| compound | system | functional | remark | result |
|---|---|---|---|---|
| bare Ru(0001) | Mo atom (bonded to 4 N, and to Ru of the surface) of intact adsorbed Mo(NtBu)2(NMe2)2, coverage 0.63 per nm² | PBEsol ΔSCF on r2SCAN+rVV10 geometries | not checked against measurements; partly dissociated, with a bond stretched by over 18%; less sure for a transition metal in a compound | core-level Mo 3d5/2 binding-energy shift (relative to Mo bonded to 4 N in gaseous Mo(NtBu)2(NMe2)2, after adding the adsorbate-free surface's work function) -0.99 eV |
| dehydrated amorphous SiO2 with strained, exposed Si sites and 1.4 free OH/nm² | Mo atom (bonded to 12 C, and to Si of the surface) of intact adsorbed Mo(C6H6)2, coverage 0.69 per nm² | PBEsol ΔSCF on r2SCAN+rVV10 geometries | not checked against measurements; one small patch, and a learned potential made the glass; the surface is metastable, as it has a lower form; less sure for a transition metal in a compound | Mo 3d5/2 CLS relative to Mo coordinated to 12 C in an isolated Mo(C6H6)2 molecule 1.75 eV |
| clean Al(111) surface | Mo atom (bonded to 6 F) of intact adsorbed MoF6, coverage 0.91 per nm² | PBEsol ΔSCF on r2SCAN+rVV10 geometries | not checked against measurements; at best metastable, as a reacted form is lower; about the mean of a spin-split line; less sure for a transition metal in a compound | work-function-corrected Mo 3d5/2 binding energy shift vs. Mo with 6 bonded F neighbours in MoF6 vapour (Φ of the adsorbate-free surface added) -9.47 eV |
| diamond(111), with one H on each top C atom | Mo atom (in ClMoO2; bonded to 2 O and Cl, and to C of the surface) of the adsorbed product of the step C-H* + MoO2Cl2 → C-MoO2Cl* + HCl, coverage 1.14 per nm² | HSE06 ΔSCF on r2SCAN+rVV10 geometries | not checked against measurements; the product may have lower forms; less sure, as electrons probably drifted into a level that the hole pulls down; less sure for a transition metal in a compound | ΔBE(Mo 3d5/2) vs. Mo bonded to 2 O and 2 Cl in MoO2Cl2(g) -4.10 eV |
| surface-hydroxylated m-HfO2(001) (7.6 OH_br/nm²) | Mo atom (in MoO2; bonded to 2 O, and to 3 O of the surface) of the adsorbed product of the step O-H* + O-MoO2Cl* → (O)2MoO2* + HCl (earlier: MoO2Cl2 binds at O-H and loses Cl as HCl), coverage 0.95 per nm² | HSE06 ΔSCF on r2SCAN+rVV10 geometries | not checked against measurements; the product may have lower forms; less sure, as electrons probably drifted into a level that the hole pulls down; less sure for a transition metal in a compound | ΔBE(Mo 3d5/2) vs. Mo bonded to 2 O and 2 Cl in MoO2Cl2(g) -1.98 eV |